Computed values

Q: What does HSE06 ΔSCF on r²SCAN geometries give for Te on the Cd site in cadmium telluride (CdTe) (charge +2, atom: Cd with 4 Te at 2.81 to 2.94 Å, 4.7 Å from the defect) (remark: such values missed their lab check, which had only other elements)?
A: The core-level Cd 3d binding-energy shift (relative to the perfect crystal) is 0.57 eV.